Q: What does r2SCAN-D4/SMD//B3LYP-D4 give for the aqueous wet-etch step in which HF breaks the Si-Cl bond of Si(SiH3)3-Cl (a cluster model for silicon previously etched with a halogen) (4 additional explicit H₂O, etchant at 1 mol L⁻¹, associative reaction path) (remark: this method missed its lab check; the change with temperature is unreliable)?
A: The log10 of the pseudo-first-order Eyring rate constant per bond in s⁻¹ at 80 °C and 1 mol/L etchant is 5.5.

Task: estimate the r2SCAN-D4/SMD//B3LYP-D4 result for Ga-P bond oxidation in an aqueous medium with H2O2 as the oxidizing agent (GaP represented by a Ga(OH)2(H2O)-PH2 cluster) (microsolvated by 4 additional H2O, c(etchant) = 1 mol/L, oxidation in multiple steps) (remark: this method missed its lab check; the change with temperature is unreliable; the metal has fewer neighbors than in many solids, so may react far more easily than its film; the metal may hold too few waters; ωB97M-V's barriers on metals are below measured ones).
Answer: log10 of the pseudo-first-order Eyring rate constant per bond in s⁻¹ at 80 °C and 1 mol/L etchant 4.1

Q: What does r2SCAN-D4/SMD//B3LYP-D4 give for Si–C bond breaking by OH⁻ ions in aqueous solution for SiF3–CH2OH, a cluster model of an unexposed or plasma-treated low-k dielectric film (3 additional explicit H₂O, etchant at 1 mol L⁻¹, associative reaction path) (remark: this method missed its lab check; the change with temperature is unreliable)?
A: The log10 of the pseudo-first-order Eyring rate constant per bond in s⁻¹ at 80 °C and 1 mol/L etchant is -5.7.

Task: estimate the r2SCAN-D4/SMD//B3LYP-D4 result for the aqueous cleavage of the Al-N bond of AlCl2(H2O)-NH2 (a cluster model of AlN) by HF (3 further explicit waters, etchant at 1 mol/L, a path on which the metal first binds the new group) (remark: this method missed its lab check; the change with temperature is unreliable; the metal has fewer neighbors than in many solids, so may react far more easily than its film; the metal may hold too few waters; ωB97M-V's barriers on metals are below measured ones).
Answer: log10 of the pseudo-first-order Eyring rate constant per bond in s⁻¹ at 80 °C and 1 mol/L etchant 4.3

Q: What does PBE0-D3(BJ)/SMD//B3LYP-D4 give for the cleavage of the Ga–O bond by HCl in water for the GaF2(H2O)-OGa(OH)2(H2O) cluster model of Ga2O3 (3 additional explicit water molecules, 1 M preassociated etchant, incoming ligand binds to the metal first) (remark: this method missed its lab check; the change with temperature is unreliable; the metal has fewer neighbors than in many solids, so may react far more easily than its film; the metal may hold too few waters; ωB97M-V's barriers on metals are below measured ones; forms with a further bridge, which can be much lower, were left out)?
A: The log10 of the Eyring rate constant per bond (s⁻¹) at 80 °C and 1 M preassociated etchant is 8.3.

Q: What does LC-ωPBE-D3(BJ)/SMD//B3LYP-D4 give for the acid-assisted hydrolytic rupture of the Si–F bond in Si(SiH3)3–F (a cluster mimicking halogen-etched silicon) by the H3O⁺ ion in aqueous media (adduct-free direct pathway, 1 M etchant, 6 added explicit waters) (remark: this method missed its lab check; the change with temperature is unreliable; probably too high, as the hydronium must stay beside the bond)?
A: The log10 of the pseudo-first-order Eyring rate constant per bond in s⁻¹ at 80 °C and 1 mol/L etchant is 3.4 and the log10 of the pseudo-first-order Eyring rate constant per bond in s⁻¹ at 160 °C and 1 mol/L etchant is 3.6.

Task: estimate the ωB97M-V/C-PCM//B3LYP-D4 result for the aqueous cleavage of the Ti-N bond of Ti(OOH)(OH)2-NHTi(OH)3 (a cluster model of titanium nitride in peroxide) by HF with H3O⁺ (3 additional explicit water molecules, 1 M preassociated etchant, incoming ligand binds to the metal first) (remark: this method missed its lab check; the change with temperature is unreliable; the metal has fewer neighbors than in many solids, so may react far more easily than its film; the metal may hold too few waters; ωB97M-V's barriers on metals are below measured ones; forms with a further bridge, which can be much lower, were left out).
Answer: log10 of the Eyring rate constant per bond (s⁻¹) at 80 °C and 1 M preassociated etchant 8.3

Q: What does ωB97M-V/C-PCM//B3LYP-D4 give for the wet-etch step in which H2O2 cleaves the Al-N bond of Al(OH)2(H2O)-NHAl(OH)2(H2O), a cluster representing AlN, in water without breaking its own O-O bond (3 additional explicit water molecules, 1 M etchant, pathway in which the metal first binds the incoming group) (remark: this method missed its lab check; the change with temperature is unreliable; the metal has fewer neighbors than in many solids, so may react far more easily than its film; the metal may hold too few waters; ωB97M-V's barriers on metals are below measured ones; forms with a further bridge, which can be much lower, were left out)?
A: The log10 of the pseudo-first-order Eyring rate constant per bond in s⁻¹ at 80 °C and 1 mol/L etchant is 3.6.